First-principles data

FrYV2O7 (space group #160) by r²SCAN => magnetic moment per atom 0.0 Bohr magnetons per atom
C2N4TeS (space group #4) by r²SCAN+D4 => magnetic moment per atom 0.0 Bohr magnetons per atom
VI2 (space group Pbcn) by r²SCAN+U+rVV10 => magnetic moment per atom 1.0 Bohr magnetons per atom
K6CaSi8 (space group #205) by r²SCAN => magnetic moment per atom 0.0 Bohr magnetons per atom
lithium gallate (space group #141) by GGA-PBE => magnetic moment per atom 0.0 Bohr magnetons per atom
NaTl2Bi (space group #131) by r²SCAN => magnetic moment per atom 0.0 Bohr magnetons per atom
GdBiMn2O6 (space group #26) by r²SCAN (remark: the magnetic order is undecided) => magnetic moment per atom 0.1 Bohr magnetons per atom
α-rubidium tetrafluoroaluminate (space group #127) by GGA-PBE => magnetic moment per atom 0.0 Bohr magnetons per atom
Li2CrH4 (space group #55) by r²SCAN => magnetic moment per atom 0.5 Bohr magnetons per atom
Hg5Al2I2Br6 (space group #2) by r²SCAN+D4 => magnetic moment per atom 0.0 Bohr magnetons per atom
LiNiSnO4 (space group #74) by r²SCAN => magnetic moment per atom 0.1 Bohr magnetons per atom
HgSc2Se4 (space group #164) by r²SCAN+rVV10 => magnetic moment per atom 0.0 Bohr magnetons per atom
Zn2VO(PO4)2 (space group I4cm) by r²SCAN+U => magnetic moment per atom 0.0 Bohr magnetons per atom
bromine monochloride (space group #63) by optB86b-vdW => magnetic moment per atom 0.0 Bohr magnetons per atom
La4Cu3MoO12 (space group #229) by r²SCAN => magnetic moment per atom 0.0 Bohr magnetons per atom
RbLu2Br7 (space group #11) by GGA-PBE => magnetic moment per atom 0.0 Bohr magnetons per atom
Fe8Ge3O16 (space group #8) by r²SCAN+U => magnetic moment per atom 0.3 Bohr magnetons per atom
NaReO4 (space group I41/amd) by HSE => magnetic moment per atom 0.0 Bohr magnetons per atom
MnFePd2 (space group P4/mmm) by r²SCAN => magnetic moment per atom 0.0 Bohr magnetons per atom
Mn7ThO12 (space group #204) by r²SCAN (remark: the magnetic order is undecided) => magnetic moment per atom 1.4 Bohr magnetons per atom
LiSrNbS4 (space group I-4) by GGA-PBE => magnetic moment per atom 0.0 Bohr magnetons per atom
Heusler Ru2NbSn by GGA-PBEsol => magnetic moment per atom 0.0 Bohr magnetons per atom
LiLaNi4Si3 (space group Cmcm) by r²SCAN => magnetic moment per atom 0.0 Bohr magnetons per atom
K2VF5·H2O (space group C2/c) by r²SCAN+U (remark: the magnetic order is undecided) => magnetic moment per atom 0.2 Bohr magnetons per atom